crystal, case, theory, remark, result
a-HfSiO4, "reaction Hf-O + HBr → Hf-Br + H-O of one molecule with one Hf-O bond, scissile bond of 1.95 Å chosen to give a low-energy product, attacked Hf center 6-fold coordinated by O, departing O 2-fold by Hf with a bond angle of 107°", r2SCAN+rVV10, a learned potential made the glass; other bonds change too; the molecule splits at another bond first; the attacked bond doesn't fully break, ΔZPE of reaction (vs. free molecule + bare glass) 0.14 eV
(2×1)-reconstructed Ge(100) carrying one Br on every dimer atom, "etch step F(g) → F (on its neighbour Ge), with none of the surface's bonds parted (the first reaction of F• near the Ge-Ge back bond of (*Ge)2GeBr2; once the site has reacted with 1 Br2), cell area 1.28 nm²", r2SCAN+rVV10, includes the strain of a crowded layer; its electronic state is in doubt; one ligand starts as a bridge to another atom, "ΔE_ZPE for the reaction, from isolated reactants to product 0.04 eV"
InF3(01-12), "ligand transfer F* + Ga(NMe2)3 → NMe2* + GaF(NMe2)2, which hands NMe2 to a top In atom (originally bonded to 6 F), 1.17 nm² cell", r2SCAN+rVV10, a structure isn't fully relaxed; its electronic state is in doubt; the product has a lower form, "zero-point vibrational energy correction to the overall reaction energy, separated reactants to separated products -0.04 eV"
amorphous SrTiO3, "reaction Sr-O + HF → Sr-F + H-O of one molecule with one Sr-O bond, at one 2.65 Å bond picked as typical, with the attacked Sr bonded to 7 O, and the leaving O to 1 Ti and 3 Sr at angles of 101°, 116° and 125° to the bond", r2SCAN+rVV10, a learned potential made the glass; other bonds change too; the molecule falls apart with no barrier, ΔZPE of reaction (vs. free molecule + bare glass) 0.11 eV
(110)-oriented GaP with a clean surface, "etch step ClF3(g) → Cl (on 1 P) + F (on 1 Ga and 1 P) + 2 F (each on 1 Ga), with the surface's Ga-P parted (ClF3 breaking its Cl-F bond), cell area 1.25 nm²", r2SCAN+rVV10, -, "ΔE_ZPE for the reaction, from isolated reactants to product 0.00 eV"
a-GeSe, "reaction Ge-Ge + HCl → Ge-Cl + H-Ge of one molecule with one Ge-Ge bond, selected Ge–Ge bond, r = 2.6 Å, low TS energy, attacked Ge bound to 3 Se and 1 Ge, leaving Ge bound to 2 Se and 1 Ge at 92° and 93° to the bond", r2SCAN+rVV10, a learned potential made the glass; the attacked bond doesn't fully break, ΔZPE of reaction (vs. free molecule + bare glass) 0.05 eV
bare 4H-SiC(11-20), "etch step XeF2(g) → F (on 1 Si) + XeF (on 1 C) (XeF2 breaking its Xe-F bond), 1.07 nm² cell", r2SCAN+rVV10, -, "ΔE_ZPE for the reaction, from isolated reactants to product 0.04 eV"
"otherwise clean Si(001)-2×1, with its top layer of Ge", "reaction SiHCl2* → SiCl2* + H* (decomposition of an adsorbed fragment; the group's H moves to a surface Ge atom that is two bonds from its site) at the two atoms of one dimer (Ge-SiHCl2 and Ge-H), 2.36 nm² cell", r2SCAN+rVV10, a bare dimer is flat rather than buckled in some state; the reference surface relaxed to a lower form, ZPE(final state) − ZPE(initial state) -0.03 eV
"hydroxylated wurtzite ZnO(0001), with 5.6 bridging OH per nm²", "reaction O-SnI3* + H2O → O-SnI2(OH)* + HI (co-reactant's ligand exchange; following O-H* + SnI4 → O-SnI3* + HI; the grafted Sn is bonded to two O of the surface; one surface proton has also moved), 1.08 nm² cell", r2SCAN+rVV10, other bonds change too; the polar slab has an unscreened field, zero-point vibrational energy (ZPVE) correction to the reaction energy between separated reactants and separated products -0.10 eV
"Si(100)-(2×1), with one Cl on each dimer atom", "etch step (*Si)2(*SiCl)SiCl + Cl(g) → Si-Cl-Si, with the radical bridging the two atoms whose bond has parted (Cl• breaking the Si-Si dimer bond; doped with P; P in place of a subsurface Si, two bonds from the site), 1.18 nm² cell", r2SCAN+rVV10, a structure isn't fully relaxed; without the halogen atom's spin-orbit coupling, "ΔE_ZPE for the reaction, from isolated reactants to product 0.04 eV"
clean β-Si3N4(0001), "reaction SiCl3* → SiCl2* + Cl* (further dissociation; following Si2Cl6 → SiCl3* + SiCl3*; the grafted Si is bonded to one N of the surface; SiCl3 = trichlorosilyl), surface supercell of 1.50 nm²", r2SCAN+rVV10, other bonds change too; the starting surface has a lower form, ZPE(final state) − ZPE(initial state) 0.00 eV
clean Ti(0001), "reaction Ti(NMe2)4 → Ti(NMe2)3* + NMe2* (dissociative adsorption), surface supercell of 1.19 nm²", r2SCAN+rVV10, r2SCAN+rVV10's magnetism here may be an artefact, change in zero-point energy from the separated reactants to the product -0.06 eV
clean Pd(111), "reaction ZnEt2 → ZnEt* + Et* (dissociative adsorption), surface supercell of 1.05 nm²", r2SCAN+rVV10, r2SCAN+rVV10's magnetism here may be an artefact, change in zero-point energy from the separated reactants to the product 0.00 eV
H-covered InN(0001), "reaction SiH2(g) + H* → SiH3* (insertion in a surface bond) at a surface In atom, H on three top atoms in four, 1.30 nm² cell", r2SCAN+rVV10, a structure isn't fully relaxed; the path's product lies well above the lowest, change in zero-point energy from the separated reactants to the product 0.14 eV
a-Zr2Al2O7, "reaction Al-O + H2 → Al-H + H-O of one molecule with one Al-O bond, attack at Al with 4 O nearest neighbors, breaking a typical 1.73 Å bond to O, which has 2 Al and 1 Zr neighbors and bond angles of 117° and 130° with that bond", r2SCAN+rVV10, a learned potential made the glass; the attacked bond doesn't fully break, ΔZPE of reaction (vs. free molecule + bare glass) 0.25 eV
low-cristobalite SiO2(101) carrying 4.9 single (Q³) SiOH groups per 100 Å², "reaction Sn-O-H* + SiH3(NiPr2) → Sn-O-SiH3* + HNiPr2 (next cycle's ligand exchange; following O-H* + SnCl4 → O-SnCl3* + HCl and then O-SnCl3* + H2O → O-SnCl2(OH)* + HCl and then O-SnCl2(OH)* + H2O → O-SnCl(OH)2* + HCl and then O-SnCl(OH)2* + H2O → O-Sn(OH)3* + HCl; the grafted Sn is bonded to one O and one OH of the surface), simulation cell of area 1.63 nm²", r2SCAN+rVV10, other bonds change too; the starting surface has a lower form, change in zero-point energy from isolated reactants to isolated products 0.04 eV